Calculated properties

| Compound | Space group | System | Functional | Remark | Result |
|---|---|---|---|---|---|
| Sb3Te2 | R-3m | (10-11) surface, 10.9 Å film | SCAN+rVV10 | - | work function Φ 4.90 eV |
| WPt5 | R32 | (10-10) surface, 8.3 Å film | SG4 | doubtful: it includes the strain energy of another functional's geometry | surface energy 2.56 J/m^2 |
| Cu3Sn | P6_3/mmc | point defect Au_Sn, with 25% gold | GGA-PBEsol | - | density of states within about 0.4 eV of the Fermi energy 0.291 states/eV per atom |
| ordered InP0.5As0.5 | Cm | point defect Va_As (q = 0) (site 3 of 4), 32-atom host supercell, chemical potentials taken from the elemental phases | PBEsol+D3 | doubtful: it includes the strain energy of another functional's geometry | ΔEf 2.65 eV |
| LaRu4Cu3O12 | Im-3 | point defect S_O, site fraction 1/24 | MACE-MPA-0 (machine-learned potential) | - | substitutional energy 2.12 eV |
| La2Pd2Ge | P4/mbm | - | GGA-PBEsol | - | calculated band gap 0.00 eV |
| Cd4MnS4Se | I-4 | (1 0 0) facet, d_slab = 9.2 Å | r2SCAN meta-GGA | - | electron affinity 4.03 eV |
| Sr5Ga2 | C2/c | (001) surface, 4.0 Å film | HSE06 hybrid DFT | - | calculated band gap 0.00 eV |
| Y3Cu2Al | P4/mmm | (1 1 0) facet, d_slab = 9.7 Å | r2SCAN meta-GGA | - | density of states within about 0.2 eV of the Fermi energy 0.779 states/eV per atom |
| La3Pt2NiZn3 | P-62m | point defect Pt_Zn (q = 0), 27-atom host supercell, chemical potentials taken from the elemental phases | r2SCAN meta-GGA | - | ΔEf -0.99 eV |
| YSc3In2N6 | P2/m | point defect Va_N (q = 0) (next to 4 In and 2 Sc), simulation box of 24 atoms | mBJ | - | calculated widest band gap in the vicinity of the Fermi level 0.515 eV; calculated E_LUMO − E_HOMO 0.000 eV |
| CaMg2AsSb | P3m1 | point defect Va_Mg (q = 0) (4-fold site), 45-atom host supercell, chemical potentials taken from the elemental phases | rMS-RPBEl | doubtful | ΔEf 2.49 eV |
| Cs4TlBi3 | Pmm2 | point defect Va_Tl (q = 0), simulation box of 32 atoms | HSE06 hybrid DFT | - | density of states within about 0.4 eV of the Fermi energy 0.351 states/eV per atom |
| ordered In0.5Ga0.5As | R3 | point defect Va_As (q = 0) (site 1 of 4), simulation box of 32 atoms | DFT-LDA | doubtful | total spin moment per cell 0.001 μ_B; maximum site-projected spin moment 0.000 μ_B |
| NbPd8 | I4/mmm | (100) surface, 16.5 Å film | rev-vdW-DF2 | doubtful: it includes the strain energy of another functional's geometry | surface energy 2.12 J/m^2 |
| Ca4Mg3H14 | P-62m | point defect Ca_Mg (q = 0), simulation box of 63 atoms | HSE06 hybrid DFT | - | calculated widest band gap in the vicinity of the Fermi level 4.006 eV; calculated E_LUMO − E_HOMO 4.006 eV |
| MoCr | Cmmm | (0 1 0) facet, d_slab = 12.8 Å | r2SCAN meta-GGA | - | calculated band gap 0.00 eV |
| Cs2CaCl2I2 | I4/mmm | (1 0 0) facet, d_slab = 10.8 Å | GAM | - | electron affinity 1.70 eV |
| Ag2GeSTe2 | Cmc21 | (100) surface, 6.5 Å film | HSEsol | - | calculated Eg (direct) 1.767 eV |
| Hg2Zn5S6Te | R3m | Bi substituting for S (site 2 of 6), 1 in 18 | r2SCAN meta-GGA | - | lattice constant a 3.966 Å; length of lattice vector c 70.26 Å; mean dopant–neighbour distance over the 4 closest atoms 2.810 Å; relative change in mean atomic volume 1.206 % |
| LaCoPdSb2 | P4/nmm | - | GGA-PBEsol | - | volume per atom 20.4 Å^3/atom |
| RbScGaF7 | Amm2 | - | GGA-PBEsol | doubtful: the cell and its end members may not have kept one structure | energy of mixing ΔE_mix (reference states: RbSc2F7 and RbGa2F7, both in space group Cmmm) 8.425 meV per atom |
| Pd2In3 | P-3m1 | point defect Sn_Pd, site fraction 1/12 | r2SCAN meta-GGA | - | lattice constant a 4.622 Å; length of lattice vector c 5.559 Å; mean dopant–neighbour distance over the 11 closest atoms 3.010 Å; relative change in mean atomic volume 3.116 % |
| Sc2InN3 | C2/c | point defect Va_Sc (q = 0) (site 1 of 2), 36-atom host supercell, chemical potentials taken from the elemental phases | GGA-PBEsol | doubtful | ΔEf 9.38 eV |